Simulation summary

- YCu₂Si₂(101) (I4/mmm, no. 139): GGA-PBEsol surface energy per unit area 1.79 J/m2